DFT results

DFT-r2SCAN run on Y4InAl3 [P4/mmm] finished: hyperbolic bandwidth = 0.00 eV, average imaginary part of the interband relative permittivity (800–2500 nm) = 25
DFT-r2SCAN run on CaPtCuGe2 [I-4m2] finished: hyperbolic bandwidth = 0.00 eV, average imaginary part of the interband relative permittivity (800–2500 nm) = 22
DFT-r2SCAN run on Ca4Pd2Ga3 [C2/m] finished: hyperbolic bandwidth = 0.00 eV, average imaginary part of the interband relative permittivity (800–2500 nm) = 38
DFT-r2SCAN run on Cu2Ge [P-62m] finished: hyperbolic bandwidth = 0.00 eV, average imaginary part of the interband relative permittivity (800–2500 nm) = 44
DFT-r2SCAN run on LaYSc2 [Cmmm] finished: hyperbolic bandwidth = 0.00 eV, average imaginary part of the interband relative permittivity (800–2500 nm) = 44
DFT-r2SCAN run on Fe4Rh5 [I4/mmm] finished: hyperbolic bandwidth = 0.00 eV, average imaginary part of the interband relative permittivity (800–2500 nm) = 63
DFT-r2SCAN run on Ba3ScNb2O9 [P-3m1] finished: hyperbolic bandwidth = 0.00 eV, average imaginary part of the interband relative permittivity (800–2500 nm) = 0.28
DFT-r2SCAN run on TbIrIn [P-62m] finished: hyperbolic bandwidth = 0.00 eV, average imaginary part of the interband relative permittivity (800–2500 nm) = 44
DFT-r2SCAN run on La3Mg3Pd2Pt [P-62m] finished: hyperbolic bandwidth = 0.00 eV, average imaginary part of the interband relative permittivity (800–2500 nm) = 39
DFT-r2SCAN run on YSi2 [P6/mmm] finished: hyperbolic bandwidth = 0.00 eV, average imaginary part of the interband relative permittivity (800–2500 nm) = 33
DFT-r2SCAN run on GdNi5 [P6/mmm] finished: hyperbolic bandwidth = 0.00 eV, average imaginary part of the interband relative permittivity (800–2500 nm) = 42
DFT-r2SCAN run on BaNiZn4 [Immm] finished: hyperbolic bandwidth = 0.00 eV, average imaginary part of the interband relative permittivity (800–2500 nm) = 42
DFT-r2SCAN run on Y3Pt2Ag [Cmmm] finished: hyperbolic bandwidth = 0.00 eV, average imaginary part of the interband relative permittivity (800–2500 nm) = 20
DFT-r2SCAN run on ScHf3Rh4 [Pmmm] finished: hyperbolic bandwidth = 0.00 eV, average imaginary part of the interband relative permittivity (800–2500 nm) = 20
DFT-r2SCAN run on BaPd2SnSb [P21/m] finished: hyperbolic bandwidth = 0.00 eV, average imaginary part of the interband relative permittivity (800–2500 nm) = 27
DFT-r2SCAN run on Hf4SiC2As [P-6m2] finished: hyperbolic bandwidth = 0.00 eV, average imaginary part of the interband relative permittivity (800–2500 nm) = 28